DFT results

compound	case	method	ionization potential [eV]
ordered W0.5Mo0.5S2	ultrathin sheet, uniaxial strain of +2% in the sheet plane, transverse to the shortest primitive vector, no Poisson relaxation	HSE06@PBE	5.95